First-principles data

## hexagonal titanium tantalum silicide TiTaSi2 (P-6m2), Ta_Ti^×, 36-atom host supercell
PBEsol results
average outward movement of the atoms coordinating the defect site: 0.020 Å
largest atomic shift in the host crystal: 0.029 Å